{"formula": "Ta4W3Mo4", "sg": "C2/m", "xc": "r2SCAN", "colour CIELAB (L*)": 80, "colour CIELAB (a*)": 1, "colour CIELAB (b*)": 1, "colour CIELAB (C*)": 2}
{"formula": "La3In2Ga", "sg": "P-3m1", "xc": "r2SCAN", "colour CIELAB (L*)": 83, "colour CIELAB (a*)": -4, "colour CIELAB (b*)": 3, "colour CIELAB (C*)": 5}
{"formula": "monoclinic Mg2Ag2Ga", "sg": "C2/m", "xc": "r2SCAN", "colour CIELAB (L*)": 88, "colour CIELAB (a*)": -1, "colour CIELAB (b*)": 0.00, "colour CIELAB (C*)": 1}
{"formula": "tetragonal MgAg2Ge", "sg": "P4/mmm", "xc": "r2SCAN", "colour CIELAB (L*)": 84, "colour CIELAB (a*)": -1, "colour CIELAB (b*)": -2, "colour CIELAB (C*)": 3}